* (112̄0)-oriented NiCo₂Ge₂ surface in P6̄m2, 5.8 Å thin film: r²SCAN+rVV10 (remark: not the ground state) electronic density of states near the Fermi level (within about 0.2 eV) 0.711 states/eV per atom, degree of spin polarisation around E_F -31.57 %, largest single-site spin moment (m_max) 1.506 Bohr magnetons
* (110)-oriented TiNbMoZn surface in P4mm, 6.9 Å thin film: DFT (r2SCAN) electronic density of states near the Fermi level (within about 0.2 eV) 0.937 states/eV per atom